DFT results

With r2SCAN+rVV10, we obtain for BeZnTe2 [P-4m2, #115] a calculated min. direct gap of 2.39 eV. With r²SCAN, we obtain for ZnO [Immm, #71] a calculated min. direct gap of 1.18 eV. When ZnO (P63mc) is measured, the band gap is 3.2 eV (300 K). Calculations on Sc2Ga5AlO12 [P21] with r²SCAN yield a calculated min. direct gap of 4.25 eV. With HSE, we obtain for Ca2ErTaO6 [R3] (remark: 4f levels left out) a calculated min. direct gap of 6.20 eV.